Calculated properties

Formula, Symmetry, Case, Theory, Remark, Result
an O vacancy in amorphous In-Sn oxide (In:Sn = 9:1), -, mean over sites, DFT-r2SCAN, "a learned potential made the glass; probably too shallow; leaves out levels buried in the valence band, so may be too shallow; some of its traps are shallow in r2SCAN, and may ionise in a larger cell", filled Kohn-Sham defect level relative to the conduction band minimum (charge 0) -0.22 eV
corundum (Al₂O₃), -, "rhenium at the aluminum position, μ_tot(q = +2) = 2 μB, μ_tot(q = +1) = 3 μB", DD-r2SCAN, such values missed their lab check, vertical emission energy if radiative (electron capture at charge +2) 6.17 eV; vertical photoionization energy (electron release from charge +1) 8.62 eV; vertical emission energy if radiative (hole capture at charge +1) 1.53 eV; vertical photoionization energy (hole release from charge +2) 3.97 eV
zinc-blende SiGe, F-43m, "Ga on Si's site next to Ga on Si's site, an ordered alloy, charge -1, spin 1/2, about C2v symmetry, nucleus: Si with 4 Ge at 2.39 to 2.41 Å, 4.58 Å from the atom with the most spin, mean of 4 alike", PBEsol on HSE06 geometries, the cell is far too small for this state; the isotropic part lacks core polarization, isotropic ²⁹Si hyperfine coupling a 1.08 MHz; axial ²⁹Si hyperfine coupling b (A∥ = a + 2b) -0.83 MHz
3C-SiC, -, "scandium at the silicon position, 3C polytype, charge 0, spin 1/2, about C3v symmetry, nucleus: Si with 4 C at 1.88 Å, 4.53 Å from the atom with the most spin, mean of 3 alike", r2SCAN on HSE06 geometries, -, net spin on the atom (in its Voronoi cell) 0.008 electrons
an O vacancy near the interface of amorphous ZrO2 on amorphous Al2O3, -, "0.1 Å into the amorphous Al2O3 from interface 1, at a site bonded to 2 Al + 1 Zr", TASK, one site in one model; a metastable level in HSE06; the same calculation in HSE06 missed its lab check, transition level above valence band of amorphous ZrO2 (+1/0) 2.92 eV
Mg-doped wurtzite ZnS with Mg on 4.17% of cation sites, -, "zero stress, one Zn₄₆Mg₂S₄₈ special quasirandom structure (SQS), single-domain", DFT-PBEsol, not checked against measurements, "piezoelectric constant e33 0.19 C/m²; piezoelectric constant e31 -0.16 C/m²; piezoelectric constant e15 -0.11 C/m²; piezoelectric constant e31,f of a clamped film -0.22 C/m²"
wz-AlN alloyed with As at an anion fraction of 4.17%, -, "unstressed, Al₄₈N₄₆As₂ simulation cell, polarization switching of 48 f.u. along the lowest unconstrained path identified", DFT (LDA), not checked against measurements, switching barrier 94.9 meV per formula unit
Ta-on-Hf substitutional defect near the amorphous HfO₂/amorphous SiO₂ heterointerface, -, "0.1 Å deep in the a-HfO₂ layer measured from interface 2, bonded to 7 O", DFT-HSE06, one site in one model; a metastable level; includes a wider rearrangement of the stack; this method missed its lab check; includes rebonding, vertical level above valence band of amorphous HfO2 (charge -1 to 0) 1.68 eV; relaxation energy after the vertical transition (charge -1 to 0) 2.28 eV; mass-weighted displacement ΔQ between the charge states (0/-1) 16.2 amu^½ Å
Ge(001)–GeO₂ interface, -, Ge atom (bonded to 4 Ge at 2.43 to 2.48 Å; 3.3 Å from the defect's centre; 5.0 Å into the Ge from the interface) at interstitial H (charge +1; 7.3 Å into the Ge from the interface) in a stack, HSE06 ΔSCF, atoms' shifts narrowly missed their lab check; one small model of the interface, core-level Ge 2p binding-energy shift (relative to the mean line inside the Ge without the defect) 0.36 eV
A-type La₂O₃, -, "silicon at the lanthanum position next to an oxygen monovacancy, charge +2, spin 1/2, on the O site with 6 La at a mean 2.73 Å, about Cs symmetry, nucleus: La with 6 O at 2.33 to 2.66 Å, 3.85 Å from the atom with the most spin, mean of 2 alike", DFT-HSE06, the isotropic part lacks core polarization, principal ¹³⁹La hyperfine value (smallest in size) 161 MHz; principal ¹³⁹La hyperfine value (middle in size) 161 MHz; principal ¹³⁹La hyperfine value (largest in size) 236 MHz
InSb (F-43m) with Si replacing 3.12% of the In atoms (4.5×10²⁰ cm⁻³), -, "periodic impurity array (q = 0), undoped r2SCAN+rVV10 latt. params., w/o SOC", HSE06 on r2SCAN geometries, this method missed its lab check; the sampled k-points may miss some valleys, optical effective mass of the electrons 0.172 m_e; unscreened plasma energy 1.90 eV
"hydroxylated monoclinic HfO2(-111), with 2.3 terminal OH, 2.3 bridging OH and 2.3 H2O per nm²", -, "C atom (in C8H26N4Zr; bonded to 3 H and N; one of 8 alike) of reacted Zr(NMe2)4 (turned into C8H26N4Zr (with H2 from the slab, on O)), coverage 0.76 per nm²", r2SCAN on r2SCAN+rVV10 geometries, other products may be lower, "Bader charge of C (ground state) 0.34 e; Bader charge of C (with the core hole, counting its charge) -0.79 e; adsorbate's gain of Bader electrons with the core hole (which overstates the charge transfer) 0.11; range of the initial-state C 1s shifts over the like atoms (highest less lowest) 0.54 eV"
TiO₂ termination of the clean tetragonal SrTiO₃(001) surface, -, surface unit cell of 1.21 nm², r2SCAN+rVV10, -, highest occupied level of the slab's upper half (relative to vacuum) -5.50 eV; lowest unoccupied level of the slab's upper half (relative to vacuum) -3.78 eV
reaction Mo(PhMe)2* → Mo(PhMe)* + PhMe* on Mo(110) precovered with 9.1 H per nm², -, 1.75 nm² surface supercell, harmonic transition-state theory on r2SCAN+rVV10//rev-vdW-DF2, "the same calculation in rev-vdW-DF2 missed its lab check on clean surfaces' barriers; the path may rise further; only an estimate, as no saddle converged; may be too fast, as any rise to the separated fragments isn't counted", log10 of the forward rate constant in s⁻¹ (200 °C) 4.7; log10 of the forward rate constant in s⁻¹ (300 °C) 5.9; log10 of the forward rate constant in s⁻¹ (400 °C) 6.8
AbbA BccB-stacked parallel GaSe bilayer, -, "biaxial strain ε = -2%, site order: bottom to top, uppercase = anion", optB86b-vdW, not checked against measurements, electrostatic potential step (vacuum above minus below) -23.7 mV; interlayer shear mode of rigid layers 12.8 cm-1; interlayer breathing mode of rigid layers 24.6 cm-1; mean electrostatic potential at the upper layer's atoms minus the lower's -23.7 mV
amorphous In-Zn-O with In:Zn = 2:1, -, "O atom (neighbours Zn at 2.06 Å (which has 4 O), In at 2.17 Å (5 O), In at 2.18 Å (6 O), In at 2.18 Å (5 O); 3.25 Å from the defect) at an O vacancy (charge 0; the missing O was bonded to 3 In and 1 Zn; nearest metals In at 1.6 Å, Zn at 1.8 Å, In at 2.0 Å, In at 2.9 Å and In at 3.7 Å)", DFT-r2SCAN, not checked against measurements; a learned potential made the glass; includes a lasting rearrangement of the glass; with the core hole its sign may differ, initial-state O 1s binding-energy shift (relative to its element's mean in the defect-free film) 0.08 eV; initial-state O 1s binding-energy shift (relative to the same atom without the defect) 0.53 eV